monoclinic CuRb3O2 [No. 14], neutral O monovacancy (6-fold site), periodic cell with 24 atoms | DFT-LDA | calculated width of the largest electronic gap close to EF 1.046 eV | calculated energy gap between occupied and unoccupied states 1.046 eV
Ti5Al2C3 [R-3m], Nb substituting for Ti (site 1 of 3), 1 in 20 | DFT-LDA | lattice parameter a 3.031 angstrom | c-axis length 47.76 angstrom | average nearest-neighbor distance at the 6-coordinate dopant site 2.189 angstrom | relative change in volume per atom 0.502 %
Ga2AlP2As [Imm2] | PET-OMat-S (machine-learned potential) | min. optical phonon freq. at Γ (imag. as negative) 84.80 cm^-1
rock salt MgS [No. 225], neutral O in an interstitial position, supercell size: 32 atoms, chemical potential limit: Mg-rich | DFT (PBEsol) | ΔEf -0.9 eV
Zr2Au3In3 [P-4m2] | r2SCAN meta-GGA | density of electronic states g(E) within roughly 0.4 eV on either side of the Fermi level 0.595 states/eV per atom
ScLa2FeO6 [R-3] | r²SCAN+rVV10 (remark: not the ground state) | hole effective mass (harmonic mean over directions) 1.095 m_e | maximum atom-resolved spin moment 3.925 μ_B
Au(111) surface, 21.2 Å thin film | DFT (PBEsol) | surface formation energy 1.0 J m-2 [experimental value: Au (Fm-3m): mean surface energy = 1.39 J/m² (polycrystal)]
tetragonal AgMg2 [No. 139], Sn incorporated on the Mg sublattice, 1 of 18 replaced | TPSS (remark: doubtful) | density of electronic states g(E) within roughly 0.4 eV on either side of the Fermi level 0.279 states/eV per atom